Mn5GeB2 [I4/mcm], (001) surface; PET-MAD, on structures that it relaxed and DFT didn't (remark: on (001), next to Ge and Mn); dissociative adsorption energy of N<sub>2</sub> with fragments on neighboring sites, relaxed and evaluated with a machine-learned potential -2.63 eV